Calculated properties

Task: estimate the r2SCAN+rVV10 result for Mg3WP4 (P-6m2).
Answer: V/N 17.2 Å^3/atom

Q: What does r2SCAN give for orthorhombic Fe2P?
A: The magnetic moment per atom is 1.02 μB/atom.
In the lab, Fe2P (hexagonal, P-62m) shows a saturation moment per atom of 0.98 μB.

Task: estimate the r2SCAN result for CuCa2Ge2As (P3m1, no. 156).
Answer: shear modulus μ 35 GPa and elastic modulus 89 GPa

Task: estimate the r2SCAN+rVV10 result for Zn3Ag2SiAs4 (Pmma, no. 51).
Answer: E_f -0.12 eV/atom

Q: What does r2SCAN give for NbInO3 (Pca21, no. 29)?
A: The E_f is -2.33 eV/atom.

Task: estimate the derived from DFT (r2SCAN) result for K3Sr7V3O24S3F2 (P3, no. 143) (start: r²SCAN).
Answer: r2SCAN mean-field band gap underlying one-shot GW 4.62 eV

Q: What does r2SCAN+rVV10 give for HgCu3S8 (R-3, no. 148)?
A: The V/N is 17.2 Å^3/atom.

Task: estimate the r2SCAN result for RuNa2O4 (Fddd, no. 70).
Answer: shear modulus μ 16 GPa and elastic modulus 43 GPa

Task: estimate the r2SCAN result for Mn2NiGa (P4/nmm).
Answer: maximum local magnetic moment 3.61 μ_B, saturation magnetization 0.23 T and absolute value of the spin polarization at EF 76 %

Q: What does r2SCAN give for GaCu5O4 (P4/mmm, no. 123)?
A: The magnetic moment per atom is 0.00 μB/atom.

Q: What does PBEsol give for the InTi(101) surface (P4/mmm, no. 123)?
A: The vacuum work function is 4.36 eV.

Task: estimate the r2SCAN+U result for TiEuPrO4 (P-1, no. 2).
Answer: E_f -3.37 eV/atom

Task: estimate the r2SCAN+rVV10 result for WZn3As4 (P-1).
Answer: calculated density 7.75 g/cm³ and signed distance to the hull of all other phases (positive above) 94 meV/atom

Q: What does HSE06 give for Be4AlO4N (R-3m)?
A: The computed direct gap Eg^dir is 7.04 eV.

Q: What does r2SCAN give for ScYF6 (Pmn21, no. 31)?
A: The E_f is -4.35 eV/atom.

Q: What does r2SCAN+U give for VSrF4 (Cmc21, no. 36)?
A: The calculated density is 4.15 g/cm³ and the signed distance to the hull of all other phases (positive above) is 37 meV/atom.